Simulation summary

Calculations on SnAl₄Au₃Y₂ in #115 with DFT (r2SCAN) yield an average interband ε₂ between 800 and 2500 nm of 29.
Calculations on CaLaIrGe2 in C2/m with DFT (r2SCAN) yield a dNN(Ir–Ge) of 2.47 angstrom, a dNN(Ca–Ge) of 3.04 angstrom and a dNN(La–Ge) of 3.16 angstrom.
With r²SCAN+rVV10, we obtain for BaSiS3 in C2/c a shear modulus of 15.7 GPa, an elastic modulus of 40.9 GPa, a lateral contraction ratio ν of 0.30, a ρ of 2.98 g/cm^3, a hydrostatic bulk modulus of 33.0 GPa and a universal anisotropy index A^U of 0.52.
Calculations on Cs2Li2SrBr6 in C2/m with r²SCAN+rVV10 yield an E_hull of 63 meV/atom, an E_coh per atom of 3.41 eV/atom and a ρ of 3.50 g/cm^3.
With DFT (r2SCAN), we obtain for Ti2MnRh9 in P4/mmm a ρλ figure of merit along the worst transport axis of 11.7 ×10⁻¹⁶ Ω m².
With r²SCAN+rVV10, we obtain for TlHgF6 in P-1 a mh* at 11° from [011] of 4.4 m₀, a mh* at 24° from [11−1] of 9.8 m₀ and a mh* at 17° from [1−11] of 13 m₀.
Calculations on Pd₃NiY₄ in #6 with DFT (r2SCAN) yield an average Bader charge of Y of 1.60 e, an average Bader charge of Ni of -1.44 e and an average Bader charge of Pd of -1.66 e.
With DFT (r2SCAN), we obtain for AlGaNi₄Zr₂ in #164 a free-carrier plasma frequency of 4.44 eV, a Fermi-surface rms average of vF of 3.98 ×10⁵ m/s, a product of electrical resistivity ρ and carrier mean free path λ of 10.7 ×10⁻¹⁶ Ω m², a minimum plasma energy ħω_p of 3.74 eV, a plasma frequency along the direction where it is highest of 4.76 eV and a ρλ product along the best axis of 9.47 ×10⁻¹⁶ Ω m².